{"compound": "NbPtPd4", "space_group": "P2/m", "method": "r²SCAN+rVV10", "calculated Eg [eV]": 0.00}
{"compound": "AsRuZn", "space_group": "#189", "method": "DFT-PBEsol", "remark": "doubtful: the cell is unstable against strain in DFT", "single-crystal elastic constant C11 [GPa]": 228.1, "single-crystal elastic constant C12 [GPa]": 172.7, "single-crystal elastic constant C13 [GPa]": 132.5, "single-crystal elastic constant C33 [GPa]": 194.1, "single-crystal elastic constant C44 [GPa]": -98.39}